Calculated properties

amorphous HfO2 with 6.7 OH per nm², MoCl5 adsorbed on a full inhibitor layer of (dimethylamino)trimethylsilane (bound by SiMe3(NMe2) + H* → SiC3H9* + C2H7N; 2.5 per nm²), 1.19 nm² cell by HSE06-D3(BJ)//r²SCAN+rVV10 (remark: not checked against measurements; one patch of a glass that a learned potential made) → adsorption energy for molecular (undissociated) adsorption, negative if favorable -0.94 eV
OH-terminated amorphous SiO2 (4.1 OH nm⁻²), triethylaluminium adsorbed on a full inhibitor layer of (dimethylamino)trimethylsilane (bound by SiMe3(NMe2) + H* → SiC3H9* + C2H7N; 2.8 per nm²), cell footprint 1.45 nm² by rev-vdW-DF2//r²SCAN+rVV10 (remark: not checked against measurements; one patch of a glass that a learned potential made; the slab has a lower form) → adsorption energy for molecular (undissociated) adsorption, negative if favorable -0.59 eV
hydroxylated ZrO2(-111) in the monoclinic phase, with 4.5 bridging OH/nm², tricarbonyl(trimethylenemethane)ruthenium adsorbed on a full inhibitor layer of acetic acid (bound by AcOH + OH* → C2H3O2* + H2O; 4.5 per nm²), cell footprint 1.33 nm² by rev-vdW-DF2//r²SCAN+rVV10 (remark: not checked against measurements) → adsorption energy for molecular (undissociated) adsorption, negative if favorable -0.59 eV
amorphous Si3N4, surface groups: 4.3 NH2/nm² + 4.3 NH/nm², (cyclopentadienyl)tris(dimethylamido)hafnium adsorbed on a full inhibitor layer of acetic acid (bound by AcOH + NH2* → C2H3O2* + NH3; 4.3 per nm²), less one molecule per cell,, cell footprint 1.16 nm² by ωB97M-V//r²SCAN+rVV10 (remark: not checked against measurements; one patch of a glass that a learned potential made; the slab has a lower form) → adsorption energy for molecular (undissociated) adsorption, negative if favorable -1.11 eV
clean (0001) surface of ruthenium, isopropoxodimethylaluminium adsorbed on a full inhibitor layer of acetylacetone (enol) (bound by Hacac → C5H7O2* + ½ H2; 2.5 per nm²), less one molecule per cell,, cell footprint 1.57 nm² by rev-vdW-DF2//r²SCAN+rVV10 (remark: not checked against measurements) → adsorption energy for molecular (undissociated) adsorption, negative if favorable -1.39 eV
OH-terminated amorphous Al2O3 (7.2 OH nm⁻²), bis(tert-butylimido)bis(dimethylamido)molybdenum adsorbed on a full inhibitor layer of bis(dimethylamino)dimethylsilane (bound by SiMe2(NMe2)2 + H* → SiC4H12N* + C2H7N; 1.8 per nm²), cell footprint 1.11 nm² by r²SCAN+rVV10 (remark: not checked against measurements; crowded by its periodic images; one patch of a glass that a learned potential made; the slab has a lower form) → adsorption energy for molecular (undissociated) adsorption, negative if favorable -0.69 eV
clean (111) surface of copper, tetrakis(dimethylamido)hafnium adsorbed on a full inhibitor layer of pyridine (bound by pyridine → C5H4N* + ½ H2; 4.7 per nm²), less one molecule per cell,, cell footprint 1.48 nm² by r²SCAN+rVV10 (remark: not checked against measurements) → adsorption energy for molecular (undissociated) adsorption, negative if favorable -0.98 eV
clean (110) surface of tungsten, tetrakis(dimethylamido)hafnium adsorbed on a full inhibitor layer of trichloro(propyl)silane (bound by Si(nPr)Cl3 → SiC3H7* + 3 Cl*; 1.3 per nm²), less one molecule per cell,, cell footprint 1.48 nm² by optB88-vdW//r²SCAN+rVV10 (remark: not checked against measurements; the inhibitors move aside, over an unknown barrier) → adsorption energy for molecular (undissociated) adsorption, negative if favorable -3.36 eV
clean TiN(100) surface, SiH3(NSi2H6) adsorbed, cell footprint 1.16 nm² by optB88-vdW//r²SCAN+rVV10 (remark: not checked against measurements) → adsorption energy for molecular (undissociated) adsorption, negative if favorable -1.60 eV
OH-terminated amorphous TiO2 (4.1 OH nm⁻²), MoCl5 adsorbed, cell footprint 1.46 nm² by r²SCAN+rVV10 (remark: not checked against measurements; includes a surface proton's move; one patch of a glass that a learned potential made) → adsorption energy for molecular (undissociated) adsorption, negative if favorable -1.52 eV
clean (110) surface of molybdenum, bis(ethylcyclopentadienyl)ruthenium adsorbed on a full inhibitor layer of acetic acid (bound by AcOH → C2H3O* + O* + ½ H2; 3.9 per nm²), less one molecule per cell,, cell footprint 1.54 nm² by optB88-vdW//r²SCAN+rVV10 (remark: not checked against measurements) → adsorption energy for molecular (undissociated) adsorption, negative if favorable -1.37 eV
amorphous Ta2O5 with 4.7 OH per nm², acetic acid adsorbed, 1.27 nm² cell by HSE06-D3(BJ)//r²SCAN+rVV10 (remark: not checked against measurements; one patch of a glass that a learned potential made; the slab has a lower form) → adsorption energy for molecular (undissociated) adsorption, negative if favorable -1.51 eV
Si(110), with one H on each top Si atom, methylsilane adsorbed, 1.25 nm² cell by ωB97M-V//r²SCAN+rVV10 (remark: not checked against measurements) → adsorption energy for molecular (undissociated) adsorption, negative if favorable -0.25 eV
bare C54-TiSi2(001), HfCl4 adsorbed on a full inhibitor layer of aniline (bound by aniline → C6H6N* + H*; 4.5 per nm²), less one molecule per cell,, 1.57 nm² cell by rev-vdW-DF2//r²SCAN+rVV10 (remark: not checked against measurements; the slab has a lower form) → adsorption energy for molecular (undissociated) adsorption, negative if favorable -0.65 eV
bare Si0.5Ge0.5(100) slab whose surface dimers are buckled with p(2×2) periodicity, SiHCl3 adsorbed, cell footprint 1.22 nm² by HSE06-D3(BJ)//r²SCAN+rVV10 (remark: not checked against measurements; one random arrangement of the alloy) → adsorption energy for molecular (undissociated) adsorption, negative if favorable -0.67 eV
native oxide of tungsten, modeled as amorphous WO3 with 4.1 OH per nm², MoO2Cl2 adsorbed on a full inhibitor layer of (dimethylamino)trimethylsilane (bound by SiMe3(NMe2) + H* → SiC3H9* + C2H7N; 2.7 per nm²), less one molecule per cell,, cell footprint 1.46 nm² by r²SCAN+rVV10 (remark: not checked against measurements; one patch of a glass that a learned potential made) → adsorption energy for molecular (undissociated) adsorption, negative if favorable -0.75 eV